First-principles data

1. a-InGaZnO4 (low density, 4.75 g/cc), In atom (neighbours O at 2.07, 2.10, 2.11, 2.12 and 2.24 Å; nearest metal Ga at 2.84 Å; 5.09 Å from the defect) at an O vacancy (charge +1; the missing O was bonded to 1 In and 2 Ga; nearest metals In at 1.8 Å, Ga at 1.8 Å, Ga at 2.8 Å, Ga at 3.2 Å and Zn at 3.6 Å): HSE06 on r²SCAN geometries (remark: not checked against measurements; a learned potential made the glass; this method's Ga and In couplings were 30 to 70% too small in two measured radicals; the isotropic part lacks core polarization; this form is never the stable one in HSE06) isotropic hyperfine parameter a for In-115 204 MHz, weakest principal hyperfine coupling to the indium-115 nucleus 197 MHz, principal value of A(¹¹⁵In) with the second-largest magnitude 198 MHz, largest-magnitude eigenvalue of the In-115 hyperfine matrix 217 MHz